Computed values

## Sr₂CaMg₂ (P4/mbm)
r2SCAN results
electronic density of states at the Fermi level N(EF): 0.98 per eV per atom

## Al₂CrS₄ (I4̄)
r2SCAN results
ab-plane hole mass: 12 m_0
hole mass parallel to the c-axis: 12 m_0

## La(SeO₃)F (P2₁/c)
r2SCAN results
conduction-band effective mass 2° off the bc-plane normal: 1.5 m_0
electron mass parallel to the b-axis: 3.5 m_0
effective mass of electrons at an angle of 2° to the crystallographic c axis: 5.1 m_0

## Ni2In-type MnCoSi
r2SCAN results
lightness (L*): 79
CIELAB a*: -2
b*: 9
chroma in the CIE L*a*b* colour space: 9